Computed values

FePt2Ni8, (100) film, about 12 Å thick (on the ordered crystal's own axes), with Pd for the outermost Pt by PBEsol -> computed E_gap 0.00 eV
BaSrMn2O5 (space group P4/mmm), Ni substituting for Mn, 1 in 8 by HSE06 (remark: not the ground state; doubtful: the run may have ended in a false, metastable or unconverged electronic or spin state) -> density of electronic states g(E) within roughly 0.4 eV on either side of the Fermi level 0.092 states/eV per atom, spin polarisation near the Fermi level 100 %, total spin magnetic moment of the cell 27 μB, max. atomic spin moment ms 3.446 μB
Ag-Cu compound Ag3Cu (space group R-3m) by PBEsol -> density of electronic states g(E) within roughly 0.2 eV on either side of the Fermi level 0.271 states/eV per atom, mean Fermi velocity ⟨vF⟩ 12.75 10⁵ m/s, arithmetic mean of the Voigt and Reuss shear moduli 37.46 GPa, modulus of elasticity (Hill average) 102.3 GPa, elastic constant C11 188.3 GPa, elastic constant C12 100.9 GPa
PbGeTeO6 (space group P312) by PBEsol -> incompressibility 110 GPa
calcium palladium platinum germanide (CaPdPtGe2) (space group I-4m2) by r²SCAN+SOC -> volume 18.8 Å³/atom
Sc-Rh-Ga compound Sc2RhGa3 (space group P63/mmc), (10-10) slab, film 4.5 angstroms in thickness by optB88-vdW -> work function 3.56 eV
titanium niobium nitride (Ti2Nb3N5) (space group C2/m), (010) slab, film 4.3 angstroms in thickness by PET-MAD-S 1.6 (machine-learned potential) -> γ_surf 1.10 J/m2
Ca-Zn-Ga compound CaZn3Ga (space group I4mm), (100) slab, film 6.3 angstroms in thickness by r²SCAN -> work function 3.82 eV
BaGeOsO6 (space group P312), (11-20) surface, 7.7 Å film by r²SCAN -> E_vac − E_CBM 5.01 eV
calcium scandium antimonide (CaScSb) (space group P4/nmm), neutral vacancy on the Sb sublattice (V(Sb)), 24-atom supercell, referenced to the pure elements by r²SCAN+SOC (remark: doubtful: it includes the strain energy of another functional's geometry) -> defect formation enthalpy ΔHf 4.06 eV
Y3Pd3ZnCd2 (space group Amm2) by PBEsol -> E_f -0.72 eV per atom
HgTeSe2 (space group C2/m), neutral antisite Te on the Hg sublattice (Te(Hg)), supercell of 36 atoms by optB88-vdW -> computed ε(lowest unoccupied) − ε(highest occupied) 0.000 eV
Mn-Co-Ga compound MnCo4Ga5 (space group P4/mmm), (110) slab, film 7.9 angstroms in thickness by r²SCAN -> work function 4.64 eV
Pt-Pd compound Pt5Pd (space group P4/mmm), (110) slab, film 5.9 angstroms in thickness by HSE06 -> density of electronic states g(E) within roughly 0.2 eV on either side of the Fermi level 0.898 states/eV per atom
Zr2Ru3In (space group P4/mmm), neutral C interstitial, 24-atom cell by rev-vdW-DF2 -> density of electronic states g(E) within roughly 0.4 eV on either side of the Fermi level 0.402 states/eV per atom
ordered In0.2Ga0.8P0.6As0.4 (space group I-4m2), O substitutional on As (O(As)), substitution level 1/6 by r²SCAN+rVV10 -> substitution energy -1.24 eV